Computed values

When lithium yttrium sulfide (LiYS₂) (R3̄m) is calculated with r²SCAN, the shear modulus μ is 31 GPa and the Young's modulus of elasticity is 77 GPa.
We ran r²SCAN on ordered Hg₀.₇₅Zn₀.₂₅Te (I4̄2m) and found that its shear modulus μ is 16 GPa and its Young's modulus of elasticity is 43 GPa.